Simulation summary

## C in an interstitial site at the (101) twin boundary of MnP-structured NiSi, 1 solute atom per 1.01 nm²
r2SCAN meta-GGA results
remark: not checked against measurements; the fracture surfaces are metastable; may depend strongly on the coverage
Rice-Wang change in the work of separation per solute atom (negative if embrittling) (solute at its most stable site on either fracture surface): -1.12 eV
change in the work of separation per area (solute at its most stable site on either fracture surface): -0.18 J/m²
free-surface segregation energy from an interstitial site in bulk NiSi (negative if bound) (solute at its most stable site on either fracture surface): -2.57 eV

## Cl on a Sc site at the metastable structure of the coincident-site interface of Al₃Sc(111) with wurtzite AlN(000-1) (N termination), solute coverage 1 atom per 1.16 nm², 4:13 coincidence cell, 13.9° rotation, AlN strained 3.2% and 3.2%
DFT (PBEsol) results
remark: the same calculation in r2SCAN missed its lab check; an idealized interface, with no sites tried inside the AlN; the clean interface may be only metastable; the conductor would break within itself first; the fracture surfaces are metastable
Rice-Wang change in the work of separation per solute atom (negative if embrittling) (solute on the Al3Sc fracture surface): -1.66 eV

## Ti_Al at the CSL interface between NiAl(110) and bilayer graphene, one solute per 1.04 nm² of interface, 9:20 surface-cell match, rotation angle 30°, graphene under 0.8% and -1.2% in-plane strain
r2SCAN+rVV10 results
remark: the same calculation in r2SCAN missed its lab check; an idealized interface, with no sites tried inside the graphene
Rice-Wang change in the work of separation per solute atom (negative if embrittling) (solute on the NiAl fracture surface): 0.01 eV
change in the work of separation per area (solute on the NiAl fracture surface): 0.00 J/m²

## Ru substituting for Al at the coincidence interface of NiAl(110) with bcc Ta(110), one solute atom per 0.70 nm², matched at 2:3 surface cells, rotated by 0°, Ta strained by 0.1% and 0.1%
RPBE results
remark: the same calculation in r2SCAN missed its lab check; an idealized interface, with no sites tried inside the Ta; the conductor would break within itself first
Rice-Wang change in the work of separation per solute atom (negative if embrittling) (solute on the NiAl fracture surface): 0.95 eV

## substitutional P on a Cu site at the metastable Al-terminated θ-CuAl₂(001)/N-terminated WC-type TaN(0001) coincidence interface, solute coverage 1 atom per 1.08 nm², 3:15 coincidence cell, 15° rotation, TaN strained 0.1% and -3.7%
RPBE results
remark: the same calculation in r2SCAN missed its lab check; an idealized interface, with no sites tried inside the TaN; the clean interface may be only metastable; a lower structure may exist; the fracture surfaces are metastable; a lower, rearranged form isn't counted; may depend strongly on the coverage; the conductor would break within itself first
Rice-Wang change in the work of separation per solute atom (negative if embrittling) (solute on the CuAl2 fracture surface): -0.52 eV

## In at the coincidence interface of Ru(0001) with bcc Ta(110), one solute atom per 0.76 nm², matched at 6:5 surface cells, rotated by 19.5°, Ta strained by 0.2% and -1.8%
r2SCAN meta-GGA results
remark: this method missed its lab check; an idealized interface, with no sites tried inside the Ta; the conductor would break within itself first
Rice-Wang change in the work of separation per solute atom (negative if embrittling) (solute on the Ru fracture surface): -2.04 eV
change in the work of separation per area (solute on the Ru fracture surface): -0.43 J/m²

## Zr solute at the (11-24)[1-100] symmetrical tilt grain boundary in hcp Ru, 1 solute atom per 0.65 nm²
r2SCAN meta-GGA results
remark: only its sign was checked against measurements; the host has moments that may be an artifact
Rice-Wang change in the work of separation per solute atom (negative if embrittling) (solute at its most stable site on either fracture surface): -0.80 eV
change in the work of separation per area (solute at its most stable site on either fracture surface): -0.20 J/m²

## grain-boundary Si in fcc Cu (Σ19 symmetric tilt, (331) plane, [1-10] axis), 1 solute atom per 1.11 nm²
DFT (PBEsol) results
remark: only its sign in r2SCAN was checked against measurements
Rice-Wang change in the work of separation per solute atom (negative if embrittling) (solute at its most stable site on either fracture surface): -0.18 eV

## La-doped Σ9 (221)[1-10] symmetric tilt grain boundary in bcc Mo, 1 solute atom per 0.89 nm²
DFT (PBEsol) results
remark: only its sign in r2SCAN was checked against measurements
Rice-Wang change in the work of separation per solute atom (negative if embrittling) (solute at its most stable site on either fracture surface): -2.16 eV

## W at the coincidence interface of Cu(111) with Ta-terminated WC-type TaN(0001), one solute atom per 0.66 nm², matched at 4:3 surface cells, rotated by 30°, TaN strained by -0.6% and -0.6%
r2SCAN meta-GGA results
remark: this method missed its lab check; an idealized interface, with no sites tried inside the TaN; the host has moments that may be an artifact; the conductor would break within itself first
Rice-Wang change in the work of separation per solute atom (negative if embrittling) (solute on the TaN fracture surface): 0.76 eV
change in the work of separation per area (solute on the TaN fracture surface): 0.18 J/m²

## Ge at the coincidence interface of Mo(110) with Ti-terminated TiN(111), one solute atom per 0.98 nm², matched at 14:13 surface cells, rotated by 0.8°, TiN strained by 0.2% and -2.7%
DFT (PBEsol) results
remark: the same calculation in r2SCAN missed its lab check; an idealized interface, with no sites tried inside the TiN
Rice-Wang change in the work of separation per solute atom (negative if embrittling) (solute on the TiN fracture surface): -0.22 eV

## interstitial B at the Σ3 (112)[1-10] symmetric tilt grain boundary in fluorite CoSi2, one solute atom per 1.04 nm²
DFT (PBEsol) results
remark: not checked against measurements; it's nearly two separate defects in one place; the fracture surfaces are metastable
Rice-Wang change in the work of separation per solute atom (negative if embrittling) (solute left where the cleavage finds it): 0.63 eV

## antimony on Si sites in the tetragonal MoSi₂(110) / N-terminated TiN(111) coincidence interface, solute coverage 1 atom per 0.71 nm², 4:9 coincidence cell, 0.1° rotation, TiN strained 0.9% and 0.6%
RPBE results
remark: the same calculation in r2SCAN missed its lab check; an idealized interface, with no sites tried inside the TiN; the fracture surfaces are metastable
Rice-Wang change in the work of separation per solute atom (negative if embrittling) (solute on the MoSi2 fracture surface): -1.39 eV

## interstitial F at the coincidence interface of Al3Sc(111) with Si-terminated 3C-SiC(111), solute coverage 1 atom per 1.16 nm², 4:13 coincidence cell, 13.9° rotation, SiC strained 4.1% and 4.1%
r2SCAN meta-GGA results
remark: this method missed its lab check; an idealized interface, with no sites tried inside the SiC; the conductor would break within itself first; includes a transfer of charge that parted faces wouldn't have
Rice-Wang change in the work of separation per solute atom (negative if embrittling) (solute on the SiC fracture surface): -2.53 eV
change in the work of separation per area (solute on the SiC fracture surface): -0.35 J/m²

## B at the coincidence interface of Ir(111) with N-terminated WC-type TaN(0001), one solute atom per 1.02 nm², matched at 16:13 surface cells, rotated by 13.9°, TaN strained by 2.7% and 2.7%
DFT (PBEsol) results
remark: the same calculation in r2SCAN missed its lab check; an idealized interface, with no sites tried inside the TaN; the fracture surfaces are metastable
Rice-Wang change in the work of separation per solute atom (negative if embrittling) (solute on the Ir fracture surface): -0.21 eV

## Au at the coincidence interface of Cu(111) with O-terminated α-quartz SiO2(0001), one solute atom per 0.66 nm², matched at 4:1 surface cells, rotated by 0°, SiO2 strained by 2.8% and 2.8%
DFT (PBEsol) results
remark: the same calculation in r2SCAN missed its lab check; an idealized interface, with no sites tried inside the SiO2; the conductor would break within itself first; the bare oxygen-rich face may have a lower form
Rice-Wang change in the work of separation per solute atom (negative if embrittling) (solute on the Cu fracture surface): -0.37 eV